DFT results

When calcium ferrite (CaFe2O4) [Fd-3m] is calculated with r2SCAN+U+rVV10, the maximum magnetic moment on an individual atom is 4.02 μ_B, the saturation magnetic polarisation Js is 0.00 T and the E(lowest non-FM order) − E(FM) is -18 meV per magnetic atom. Experiment gives CaFe2O4 (Pnma) an ordered moment of 4 μB (for Fe, 4.2 K). When MnAu4 [Pnma] is calculated with GGA-PBE, the maximum magnetic moment on an individual atom is 4.05 μ_B, the saturation magnetic polarisation Js is 0.56 T, the absolute DOS spin polarization at EF is 21 % and the E(lowest non-FM order) − E(FM) is 27 meV per magnetic atom. When MnAu4 (I4/m) is measured, the saturation moment per atom is 0.83 μB (macroscopic magnetization). When MnAu4 (I4/m) is measured, the ordered moment is 4.15 μB (for Mn, ordered alloy).